Sn2Ge2Se3Te (Pm) (+1.5% axial strain in the [010] direction) was studied in r2SCAN+rVV10, where its lowest optical phonon at the zone centre (negative if imaginary) equals 30.57 cm⁻¹. TiN2O6F2 (P-3) was studied in HSE06+D3, where its lowest optical phonon at the zone centre (negative if imaginary) equals 140.6 cm⁻¹. Within DFT-PBEsol, Pb2HfOS3 (Immm) is found to have a hole mass (harmonic mean over directions) of 0.264 m_e. Sn6SSeTe4 (P3m1) was studied in vdW-DF-cx (remark: doubtful: the gap is so narrow that the bands may be inverted), where its hole mass (harmonic mean over directions) equals 0.170 m_e.